## amorphous Al2O3 with 7.2 OH/nm², reaction O-H* + MoO2Cl2 → O-MoO2Cl* + HCl at a full inhibitor layer of acetylacetone (enol) (bound by Hacac + OH* → C5H7O2* + H2O; 3.6 per nm²), less one molecule per cell,, 1.11 nm² periodic slab model
r2SCAN+rVV10 results
remark: one patch of a glass that a learned potential made; the slab has a lower form
Bader charge of the reacting O atom at the transition state: -1.25 e
Bader charge of the reacting H atom at the transition state: 0.56 e
Bader charge of the reacting Mo atom at the transition state: 2.56 e
Bader charge of the reacting Cl atom at the transition state: -0.69 e

## Cu2O(100) with 5.6 bridging OH per nm² (a model of copper's native oxide), reaction O-H* + Hf(NMe2)4 → O-Hf(NMe2)3* + HNMe2 (Hf(NMe2)4 = tetrakis(dimethylamido)hafnium) at a full inhibitor layer of ethanol (bound by EtOH + OH* → C2H5O* + H2O; 5.6 per nm²), less one molecule per cell,, 1.43 nm² cell
r2SCAN+rVV10 results
Bader charge of the reacting O atom at the transition state: -1.19 e
Bader charge of the reacting H atom at the transition state: 0.51 e
Bader charge of the reacting Hf atom at the transition state: 2.40 e
Bader charge of the reacting N atom at the transition state: -1.26 e

## amorphous HfO2 with 6.7 OH per nm², reaction O-H* + Hf(MeCp)2Me(OMe) → O-Hf(MeCp)2(OMe)* + CH4 (Hf(MeCp)2Me(OMe) = methoxo(methyl)bis(methylcyclopentadienyl)hafnium) at a full inhibitor layer of butylphosphonic acid (bound by BuPO3H2 + OH* → PC4H10O3* + H2O; 3.3 per nm²), less one molecule per cell,, 1.19 nm² cell
r2SCAN+rVV10 results
remark: an unconfirmed saddle; one patch of a glass that a learned potential made
Bader charge of the reacting O atom at the transition state: -1.25 e
Bader charge of the reacting H atom at the transition state: 0.42 e
Bader charge of the reacting Hf atom at the transition state: 2.29 e
Bader charge of the reacting C atom at the transition state: -0.49 e

## hydroxylated (-111) surface of monoclinic ZrO2, with 4.5 bridging OH groups per nm², reaction Ru(tmm)(CO)3 → Ru(tmm)(CO)2* + CO (Ru(tmm)(CO)3 = tricarbonyl(trimethylenemethane)ruthenium) at a full inhibitor layer of acetylacetone (enol) (bound by Hacac + OH* → C5H7O2* + H2O; 3.0 per nm²), less one molecule per cell,, 1.33 nm² periodic slab model
r2SCAN+rVV10 results
remark: a spectator ligand has slipped on or left its metal; the reference layer relaxed to a lower form
Bader charge of the reacting O atom at the transition state: -1.28 e
Bader charge of the reacting Ru atom at the transition state: 0.98 e
Bader charge of the reacting C atom at the transition state: 1.14 e